DFT results

In experiments on Mg0.5Zn0.5O (alloy), the band gap is 4.5 eV (film, metastable solid solution).
Task: estimate the PBE0@PBE result for ordered Mg0.5Zn0.5O (space group #160) (+2.4% equibiaxial strain in (0001)).
Answer: calculated band gap 4.1 eV

Q: What does GGA-PBEsol give for LaScTiBiO6 (space group #6) (at 2 gigapascals)?
A: The longest O–X distance (X = first-shell neighbor) is 2.200 Å and the volume strain ε_V is -1.816 %.

Task: estimate the GFN1-xTB (tight binding) result for Ga2AlPAs2 (space group #5) (+1.5% equibiaxial strain in (001)).
Answer: strain-induced change in total energy 2.749 meV atom⁻¹ and mean in-plane normal stress in the tension-positive convention 1.240 GPa

Q: What does GGA-PBEsol give for Mg3CdZn2O6 (space group #8) (+1.2% equibiaxial strain in (001))?
A: The longest Mg–X distance (X = first-shell neighbor) is 2.015 Å and the (001) out-of-plane strain is -1.486 %.